1. RuSi2 (Fm-3m): r2SCAN (remark: doubtful) electronic density of states near the Fermi level (within about 0.4 eV) 0.596 states/eV per atom
2. B20 NiSi (No. 198), Al dopant on a Ni site, Al doping level: 6.25%: r2SCAN electronic density of states near the Fermi level (within about 0.4 eV) 0.386 states/eV per atom
3. CrVTi4C4 (No. 2), S dopant on a C site (next to 2 Cr, 3 Ti and 1 V), 1 in every 12 substituted: LDA electronic density of states near the Fermi level (within about 0.4 eV) 0.609 states/eV per atom
4. TaMo2TiS8 (No. 25), neutral Mo vacancy (site 2 of 2), 24 atoms/cell: r2SCAN electronic density of states near the Fermi level (within about 0.4 eV) 0.482 states/eV per atom
5. VNbTaN3 (No. 38), C dopant on a N site (next to 2 Ta and 4 V), C doping level: 16.7%: PBEsol (remark: doubtful) electronic density of states near the Fermi level (within about 0.4 eV) 0.322 states/eV per atom
6. hcp Al, Bi on a lattice site, 1 in every 48 substituted: PBE (remark: doubtful) electronic density of states near the Fermi level (within about 0.4 eV) 0.383 states/eV per atom
7. CrLaGe3 (No. 194), Sr dopant on a La site, Sr doping level: 25%: PBE electronic density of states near the Fermi level (within about 0.4 eV) 0.300 states/eV per atom, spin polarization near the Fermi level -21.42 %, total spin magnetic moment of the cell 5.983 μ_B, max. atomic spin moment ms 1.683 μ_B
8. CrH2 (Fm-3m), Sn substituting for Cr, 1 in 8: AM05 (remark: not the ground state) electronic density of states near the Fermi level (within about 0.4 eV) 0.423 states/eV per atom, spin polarization near the Fermi level 36.04 %, total spin magnetic moment of the cell 19.36 μ_B, max. atomic spin moment ms 2.574 μ_B
9. VMoS3Se (No. 156), Sb dopant on a Se site, 1 in every 4 substituted: PBE+D3(BJ) electronic density of states near the Fermi level (within about 0.4 eV) 0.506 states/eV per atom, spin polarization near the Fermi level -14.55 %, max. atomic spin moment ms 0.547 μ_B
10. Hf3NbN4 (Pm-3m): RPBE electronic density of states near the Fermi level (within about 0.4 eV) 0.383 states/eV per atom
11. SnIn (No. 221), Ge dopant on an In site, 1 in every 16 substituted: r2SCAN (remark: doubtful) electronic density of states near the Fermi level (within about 0.4 eV) 0.441 states/eV per atom
12. ZnFe2LiAs2 (No. 99), Ni dopant on a Li site, 1 in every 4 substituted: PBE electronic density of states near the Fermi level (within about 0.4 eV) 0.675 states/eV per atom
13. Ta2Nb2AsP3 (Pmm2), Si substituting for P (next to 6 Nb), 16.7% Si: PBEsol (remark: doubtful) electronic density of states near the Fermi level (within about 0.4 eV) 0.320 states/eV per atom
14. NiCo2Si6 (No. 12), neutral O interstitial defect, 36 atoms/cell: PBE electronic density of states near the Fermi level (within about 0.4 eV) 0.212 states/eV per atom
15. TiTaCN (No. 123), Sb dopant on a Ti site, 1 in every 8 substituted: PBEsol electronic density of states near the Fermi level (within about 0.4 eV) 0.322 states/eV per atom
16. ordered Si0.5Ge0.125Sn0.375 (No. 8): PBE electronic density of states near the Fermi level (within about 0.4 eV) 0.072 states/eV per atom
17. ordered Zr0.5Ti0.5N (No. 123), O dopant on a N site (next to 2 Ti and 4 Zr), 1 in every 16 substituted: PBEsol+U electronic density of states near the Fermi level (within about 0.4 eV) 0.402 states/eV per atom
18. PtPd7Ge4Si4 (No. 6): PBEsol electronic density of states near the Fermi level (within about 0.4 eV) 0.276 states/eV per atom, ΔE_mix vs. Pm Pt2GeSi and Pm Pd2GeSi -3.722 meV/atom
19. NiPd2PtSi4 (No. 6): r²SCAN+rVV10 electronic density of states near the Fermi level (within about 0.4 eV) 0.249 states/eV per atom
20. Mo3WTa3 (No. 160), Ti dopant on a Ta site (site 3 of 3), (0001)-oriented, in-plane biaxial strain of -2.25%, 1 of 12 sites doped: rev-vdW-DF2 electronic density of states near the Fermi level (within about 0.4 eV) 0.520 states/eV per atom
21. GaAuMg (No. 189): r2SCAN electronic density of states near the Fermi level (within about 0.4 eV) 0.289 states/eV per atom
22. CSi7 (No. 38), neutral Si vacancy (site 2 of 5), 32 atoms/cell: PBE electronic density of states near the Fermi level (within about 0.4 eV) 0.175 states/eV per atom
23. Ge2SiC (No. 156), Al dopant on a Si site (next to 4 C), 1 in every 8 substituted: GFN1-xTB (tight binding) electronic density of states near the Fermi level (within about 0.4 eV) 0.110 states/eV per atom
24. Al2RhRu3Ti2 (No. 123), Pd dopant on a Rh site, 1 in every 4 substituted: r²SCAN+rVV10 electronic density of states near the Fermi level (within about 0.4 eV) 0.393 states/eV per atom
25. AlMgB4 (No. 71), neutral B vacancy, 24 atoms/cell: revTPSS electronic density of states near the Fermi level (within about 0.4 eV) 0.154 states/eV per atom
26. Mo2TiWTe8 (No. 8), As dopant on a Te site (site 2 of 4), 1 in every 16 substituted: r2SCAN electronic density of states near the Fermi level (within about 0.4 eV) 0.358 states/eV per atom
27. TaHf4S6Te4 (No. 164), I dopant on a Te site (site 2 of 2), 1 in every 16 substituted: rev-vdW-DF2 electronic density of states near the Fermi level (within about 0.4 eV) 0.361 states/eV per atom
28. SrAg4SbBi (No. 160), Cd dopant on an Ag site (next to 9 Ag, 1 Bi, 3 Sb and 1 Sr), 1 in every 16 substituted: LDA electronic density of states near the Fermi level (within about 0.4 eV) 0.198 states/eV per atom
29. Cd2SnSSe2 (P3m1), Ga substituting for Cd (next to 6 Se), 12.5% Ga: LDA electronic density of states near the Fermi level (within about 0.4 eV) 0.156 states/eV per atom
30. WN (No. 186), (10-10) face, 5.0-Å-thick slab: PBE (remark: doubtful) electronic density of states near the Fermi level (within about 0.4 eV) 0.790 states/eV per atom
31. H-phase Ti2CS: SCAN electronic density of states near the Fermi level (within about 0.4 eV) 0.303 states/eV per atom
32. BiInNi3 (No. 187), Ga dopant on an In site, 1 in every 6 substituted: LDA electronic density of states near the Fermi level (within about 0.4 eV) 0.718 states/eV per atom